Simulation summary

Na5CmO5 (C2/m) by r²SCAN => sizes of spin moments (with spin-orbit coupling, Cm) 4.86 μB, net spin moment (with spin-orbit coupling) 4.89 μB per formula unit
Ga3AuPd4Ba2 (P-4m2) by r²SCAN => nearest neighbours (Pd–Ga) 2.55 Å, nearest neighbours (Pd–Au) 2.72 Å, nearest neighbours (Ba–Pd) 3.40 Å
LuKSe2 (R-3m) by r²SCAN+rVV10 => electron mass (in the ab plane) 0.43 m_e, electron mass (along c) 0.71 m_e
YGdO2 (P63/mmc) by r²SCAN => elastic constant (C11) 168 GPa, elastic constant (C12) 59.8 GPa, elastic constant (C13) 72.5 GPa, elastic constant (C33) 259 GPa, elastic constant (C44) 42.6 GPa
C11H18N2O3S2 (P-1) by r²SCAN+rVV10 shifted to the HSE06 gap => refractive index at 589 nm (at 49° from c) 1.61, refractive index at 589 nm (at 42° from c) 1.77, refractive index at 589 nm (at 24° from a) 1.88
NpPtBa2O6 (C2/m) by HSE06 => theoretical least direct gap 2.25 eV
IrScSr3O6 (R-3c) by r²SCAN shifted to the HSE06 gap => onset of direct absorption at 1 per μm 3.92 eV, theoretical onset above band gap 0.00 eV, onset of direct absorption at 10 per μm 4.35 eV, direct absorption at 589 nm 0.00 per μm, efficiency of an ideal solar cell 0.5 μm thick by direct absorption 0.1 %
Ir2Rh6V (C2/m) by r²SCAN => colour CIELAB (L*) 89, colour CIELAB (a*) 0.00, colour CIELAB (b*) 1, colour CIELAB (C*) 1
Na3Cl (P4/mmm) by r²SCAN+rVV10 => interband ε2 (3 eV) 0.91, interband ε2 (5 eV) 0.11
InPd4Sb (Pnma) by r²SCAN => field gradient Vzz (In) 12.1 ×10²¹ V/m², field gradient's asymmetry (In) 0.26, quadrupole coupling size (In) 225 MHz, highest NQR line (In) 37.3 MHz, field gradient Vzz (Sb) 12.8 ×10²¹ V/m², field gradient's asymmetry (Sb) 0.62
Ag2PtSc3 (P4/mmm) by r²SCAN => mean Bader basin volume (Sc) 11.4 Å³, mean Bader basin volume (Pt) 27.4 Å³, mean Bader basin volume (Ag) 26.7 Å³
RhMo2V5 (I4/mmm) by r²SCAN => volume 13.8 Å³ per atom
CuNi2Y2 (Immm) by r²SCAN => electrons per atom (filled shells, Y 4d) 2.2, band centre from the Fermi level (filled shells, Y 4d) -2.24 eV, electrons per atom (filled shells, Ni 3d) 8.9, band centre from the Fermi level (filled shells, Ni 3d) -1.89 eV, electrons per atom (filled shells, Cu 3d) 9.7, band centre from the Fermi level (filled shells, Cu 3d) -3.06 eV
ScZr2Rh (I4/mmm) by r²SCAN => permittivity at 633 nm (ε1) -4.6, permittivity at 633 nm (ε2) 20
IrMg3Sr (Pm-3m) by r²SCAN => permittivity at 633 nm (ε1) 7.6, permittivity at 633 nm (ε2) 10
TaGdC2 (R-3m) by r²SCAN => formation energy -0.54 eV per atom
ZnCuPtTi (F-43m) by r²SCAN => shear modulus 38.4 GPa, Young's modulus 107 GPa, Poisson ratio 0.40, density 10.9 g/cm³, hydrostatic bulk modulus 175 GPa, universal anisotropy index 7.2
BiLiO2 (P4/nmm) by r²SCAN+rVV10 => field gradient Vzz (Li) 0.063 ×10²¹ V/m², field gradient's asymmetry (Li) 0.00, quadrupole coupling size (Li) 0.061 MHz, highest NQR line (Li) 0.031 MHz, field gradient Vzz (Bi) -82.9 ×10²¹ V/m², field gradient's asymmetry (Bi) 0.00
C7H4FeN2O6 (Pna21) by r²SCAN+rVV10 => energy above hull 198 meV/atom, cohesive energy 5.37 eV/atom, density 2.04 g/cm³
InBi2S4I (C2/m) by r²SCAN shifted to the HSE06 gap + SOC => refractive index at long wavelengths 3.14, electronic permittivity 9.88, refractive index at 589 nm 3.78, birefringence at long wavelengths 0.313, birefringence at 589 nm 0.482, onset of direct absorption at 1 per μm 1.70 eV
Pt4ZrHf2Sb4 (I-42m) by r²SCAN => shear modulus 53.5 GPa, Young's modulus 141 GPa, Poisson ratio 0.31, density 11.2 g/cm³, hydrostatic bulk modulus 126 GPa, universal anisotropy index 0.16
AuPt3Mg4 (P4/mmm) by r²SCAN => permittivity at 633 nm (ε1) -14, permittivity at 633 nm (ε2) 17
PrTeI (Pmmn) by r²SCAN+rVV10 => mean electron effective mass 0.47 electron masses
CoInF6 (P-1) by r²SCAN+U => elastic constant (C11) 53.0 GPa, elastic constant (C12) -2.6 GPa, elastic constant (C13) 27.8 GPa, elastic constant (C22) 51.3 GPa, elastic constant (C23) 29.8 GPa, elastic constant (C33) 95.5 GPa